Calculated properties

crystal  case  functional  remark  result
amorphous HfO2 with 6.7 OH per nm²  reaction O-H* + GaMe3 → O-GaMe2* + CH4 (GaMe3 = trimethylgallium) at a full inhibitor layer of aniline (bound by aniline + OH* → C6H6N* + H2O; 4.2 per nm²), less one molecule per cell,, 1.19 nm² cell, gas at 10 Pa  transition-state theory on ωB97M-V//r²SCAN+rVV10  not checked against measurements; one patch of a glass that a learned potential made; with estimated vibrations  kB T² d ln k/dT for the reaction from the adsorbed state at 250 °C 0.49 eV; decadic logarithm of the rate coefficient in s⁻¹ for reaction out of the adsorbed state at 250 °C 3.9; log10 of the reverse rate constant in s⁻¹ at 250 °C -8.5; EA (Arrhenius) for volatile product desorption at 250 °C 0.07 eV; decadic logarithm of the rate constant for release of the gaseous product from the surface in s⁻¹ at 250 °C 11.9; log10 of the reaction probability at 250 °C -5.9
methylated amorphous SiO2 (a model of SiOCH), with 2.8 Si-CH3 and 1.4 OH per nm², carrying the product of O-H* + Mo(cht)(CO)3 → O-Mo(CO)3(cht·H)*  reaction Mo(CO)3(cht·H)* + H2 → MoH(CO)3* + cht·H2, 1.45 nm² periodic slab, gas held at 10 Pa  transition-state theory on ωB97M-V//r²SCAN+rVV10  not checked against measurements; a higher saddle may lie on the way; one patch of a glass that a learned potential made; the precursor's own reaction is doubtful; the slab may have a lower form; with estimated vibrations  kB T² d ln k/dT for the reaction from the adsorbed state at 250 °C 1.17 eV; decadic logarithm of the rate coefficient in s⁻¹ for reaction out of the adsorbed state at 250 °C -1.3; log10 of the reverse rate constant in s⁻¹ at 250 °C 3.2; log10 of the reaction probability at 250 °C -14.2
bare TiN(100)  reaction [C3H4F3S]* + MoCl5 → Cl* + [C3H4F3S]MoCl4 at a full inhibitor layer of CF3C2H4SH (bound by CF3C2H4SH → C3H4SF3* + ½ H2; 5.6 per nm²), 1.78 nm² cell, gas at 10 Pa  transition-state theory on optB88-vdW//r²SCAN+rVV10  not checked against measurements; from a constrained structure, not a true saddle; the top may be a constrained point on the way into the layer; with estimated vibrations  kB T² d ln k/dT for the reaction from the adsorbed state at 400 °C 3.99 eV; decadic logarithm of the rate coefficient in s⁻¹ for reaction out of the adsorbed state at 400 °C -19.1; log10 of the reaction probability at 400 °C -33.5
bare cubic TaN(100), distorted  reaction pyridine → C5H4N* + H* (by C-H scission, on the surface's metal atoms), 1.54 nm² cell, gas at 10 Pa  transition-state theory on rev-vdW-DF2//r²SCAN+rVV10  this method missed its lab check on sticking probabilities; a structure isn't fully relaxed; its electronic state is in doubt; the ideal slab's distortion is peculiar to this cell  kB T² d ln k/dT for the reaction from the adsorbed state at 250 °C 1.20 eV; decadic logarithm of the rate coefficient in s⁻¹ for reaction out of the adsorbed state at 250 °C 2.6; log10 of the reverse rate constant in s⁻¹ at 250 °C 0.2; log10 of the reaction probability at 250 °C 0.0
clean Ru(0001) surface  reaction Ru(EtCp)2 → C14H17Ru* + H* (by C-H scission; Ru(EtCp)2 = bis(ethylcyclopentadienyl)ruthenium) at a full inhibitor layer of 1-hexene (bound by BuCHCH2 → C6H11* + ½ H2; 4.4 per nm²), 1.57 nm² periodic slab, gas held at 10 Pa  transition-state theory on r²SCAN+rVV10  not checked against measurements; with estimated vibrations  kB T² d ln k/dT for the reaction from the adsorbed state at 250 °C 1.58 eV; log10(A / s⁻¹) for the reaction from the adsorbed state at 250 °C 12.8; decadic logarithm of the rate coefficient in s⁻¹ for reaction out of the adsorbed state at 250 °C -2.4; log10 of the reverse rate constant in s⁻¹ at 250 °C 6.3; log10 of the reaction probability at 250 °C -15.1
clean Cu(110) surface  reaction MoCl5 → MoCl4* + Cl* at a full inhibitor layer of (dimethylamino)trimethylsilane (bound by SiMe3(NMe2) → SiC5H14N* + ½ H2; 1.9 per nm²), 1.08 nm² periodic slab, gas held at 10 Pa  transition-state theory on r²SCAN+rVV10  not checked against measurements; an unconfirmed saddle; the inhibitors move aside, over an unknown barrier; with estimated vibrations  kB T² d ln k/dT for the reaction from the adsorbed state at 400 °C 0.51 eV; log10(A / s⁻¹) for the reaction from the adsorbed state at 400 °C 13.2; decadic logarithm of the rate coefficient in s⁻¹ for reaction out of the adsorbed state at 400 °C 9.4; log10 of the reverse rate constant in s⁻¹ at 400 °C 7.1; log10 of the forward turnover frequency in s⁻¹ at 400 °C, neglecting the reverse reaction 4.1
(0001) surface of wurtzite CoO bearing 5.7 bridging OH groups per square nanometre, representing cobalt native oxide  reaction O-H* + MoO2Cl2 → O-MoO2Cl* + HCl at a full inhibitor layer of butanethiol (bound by BuSH + OH* → C4H9S* + H2O; 5.7 per nm²), less one molecule per cell,, 1.40 nm² periodic slab, gas held at 10 Pa  transition-state theory on r²SCAN+rVV10  not checked against measurements; from a constrained structure, not a true saddle; its electronic state is in doubt; the top may be a constrained point on the way into the layer; with estimated vibrations  kB T² d ln k/dT for the reaction from the adsorbed state at 400 °C 0.19 eV; log10(A / s⁻¹) for the reaction from the adsorbed state at 400 °C 12.2; decadic logarithm of the rate coefficient in s⁻¹ for reaction out of the adsorbed state at 400 °C 10.8; log10 of the reaction probability at 400 °C -3.0
bare TiSi2(001) in the C54 phase  reaction [C2H5O]* + MoCl5 → Cl* + [C2H5O]MoCl4 at a full inhibitor layer of ethanol (bound by EtOH → C2H5O* + H*; 5.1 per nm²), 1.57 nm² periodic slab, gas held at 10 Pa  transition-state theory on rev-vdW-DF2//r²SCAN+rVV10  not checked against measurements; an unconfirmed saddle; the adsorbed precursor is ionized, so this holds only at about one per cell; the slab has a lower form; with estimated vibrations  kB T² d ln k/dT for the reaction from the adsorbed state at 400 °C 0.81 eV; decadic logarithm of the rate coefficient in s⁻¹ for reaction out of the adsorbed state at 400 °C 4.6
W(110) surface covered by half a monolayer of oxygen on triply coordinated sites in a (2×1) pattern  reaction [C6H6N]* + HfCl4 → Cl* + [C6H6N]HfCl3* at a full inhibitor layer of aniline (bound by aniline → C6H6N* + ½ H2; 3.5 per nm²), less one molecule per cell,, 1.70 nm² periodic slab, gas held at 10 Pa  transition-state theory on optB88-vdW//r²SCAN+rVV10  not checked against measurements; from a constrained structure, not a true saddle; with estimated vibrations  kB T² d ln k/dT for the reaction from the adsorbed state at 250 °C 0.39 eV; decadic logarithm of the rate coefficient in s⁻¹ for reaction out of the adsorbed state at 250 °C 9.4; log10 of the forward turnover frequency in s⁻¹ at 250 °C, neglecting the reverse reaction 3.5
a-Al2O3 (7.2 OH/nm²)  reaction O-[C6H12BO2]* + MoO2Cl2 → O-MoO2Cl* + [C6H12BO2]Cl at a full inhibitor layer of pinacolborane (bound by HBpin + H* → BC6H12O2* + H2; 2.7 per nm²), 1.11 nm² periodic slab, gas held at 10 Pa  transition-state theory on HSE06-D3(BJ)//r²SCAN+rVV10  not checked against measurements; an unconfirmed saddle; one patch of a glass that a learned potential made; the slab has a lower form; with estimated vibrations  kB T² d ln k/dT for the reaction from the adsorbed state at 400 °C 0.87 eV; decadic logarithm of the rate coefficient in s⁻¹ for reaction out of the adsorbed state at 400 °C 5.0; log10 of the reverse rate constant in s⁻¹ at 400 °C 10.7; log10 of the reaction probability at 400 °C -7.1
H-terminated Si(110) (one H per top-layer Si atom)  reaction Si-H* + MoCl5 → Si-MoCl4* + HCl, 1.25 nm² periodic slab, gas held at 10 Pa  transition-state theory on rev-vdW-DF2//r²SCAN+rVV10  this method missed its lab check on sticking probabilities; a spin crossing wasn't calculated  kB T² d ln k/dT for the reaction from the adsorbed state at 250 °C 1.28 eV; decadic logarithm of the rate coefficient in s⁻¹ for reaction out of the adsorbed state at 250 °C 2.6; log10 of the reverse rate constant in s⁻¹ at 250 °C 10.4; log10 of the reaction probability at 250 °C -10.5
Si0.5Ge0.5(100) carrying OH on the Si and H on the Ge of each dimer, alternately on either side of the row  reaction O-H* + Hf(NMe2)4 → O-Hf(NMe2)3* + HNMe2 (Hf(NMe2)4 = tetrakis(dimethylamido)hafnium) at a full inhibitor layer of (dimethylamino)trimethylsilane (bound by SiMe3(NMe2) + H* → SiC3H9* + C2H7N; 3.3 per nm²), less one molecule per cell,, 1.22 nm² periodic slab, gas held at 10 Pa  transition-state theory on r²SCAN+rVV10  not checked against measurements; from a constrained structure, not a true saddle; one random arrangement of the alloy; with estimated vibrations  kB T² d ln k/dT for the reaction from the adsorbed state at 250 °C 0.23 eV; log10(A / s⁻¹) for the reaction from the adsorbed state at 250 °C 8.8; decadic logarithm of the rate coefficient in s⁻¹ for reaction out of the adsorbed state at 250 °C 6.6; log10 of the reverse rate constant in s⁻¹ at 250 °C 5.3; log10 of the reaction probability at 250 °C -6.0